DFT results

formula & symmetry & case & functional & remark & result \\
\hline
V4CrFe3 & P4/mmm & neutral Cr vacancy, 32-atom cell & DFT-PBEsol & doubtful & M$_{tot}$ per cell 5.319 μB \\
monoclinic wolframite scandium niobate & - & Au$_{Sc}$ center, substituted fraction x = 1/4 & DFT-PBEsol & doubtful: the cell isn't fully relaxed & M$_{tot}$ per cell 1.999 μB; largest local spin magnetic moment μ$_{spin}$ 0.835 μB \\
Ag3VS3Se & R3m & neutral Ag interstitial, 32-atom cell & DFT-r2SCAN & - & M$_{tot}$ per cell 1 μB; largest local spin magnetic moment μ$_{spin}$ 0.613 μB \\
M-type lutetium tantalate & C2/c & Ru$_{Lu}$ center, substituted fraction x = 1/4 & DFT-r2SCAN & - & M$_{tot}$ per cell 1 μB; largest local spin magnetic moment μ$_{spin}$ 0.739 μB \\
cubic strontium titanate & - & Ce$_{Sr}$ center, x_Ce = 12.5% & AM05+U & doubtful: the moment doesn't fit the electron count, so bands are partly filled on this k-mesh & M$_{tot}$ per cell 0.799 μB; largest local spin magnetic moment μ$_{spin}$ 0.984 μB \\
indium phosphate & I4$_{1}$/amd & V$_{In}^{0}$ center, supercell size: 36 atoms & TASK & - & M$_{tot}$ per cell 3 μB; largest local spin magnetic moment μ$_{spin}$ 0.435 μB \\
orthorhombic germanium monosulfide & Pnma & Nb$_{Ge}$ center, substituted fraction x = 1/16 & EV93 & - & M$_{tot}$ per cell 3.002 μB; largest local spin magnetic moment μ$_{spin}$ 1.834 μB \\
Mn$_{3}$TeO$_{8}$ & C2/m & N$_{O}$ center (site 1 of 3), x_N = 12.5% & DFT-HSE06 & not the ground state & M$_{tot}$ per cell 10 μB; largest local spin magnetic moment μ$_{spin}$ 3.440 μB \\